Compound & Symmetry & Method & Remark & Result \\
\hline
Al2Te2ClBr & Cm & HSE06+D3 & - & V/N 33.9 Å^3/atom \\
MgWF$_{6}$ & Fm-3m, #225 & MS-PBEl & doubtful: the average over energy may be far from the value at the Fermi level itself, and can even change the other way & electronic DOS in a window of about ±0.2 eV centered on the Fermi energy 1.857 states/eV per atom \\
CaLaCu4 & Imm2 & GGA-PBEsol & - & formation energy from the elements -0.13 eV per atom \\
Au$_{2}$Al & C2/m, #12 & r²SCAN & - & V/N 17.1 Å^3/atom \\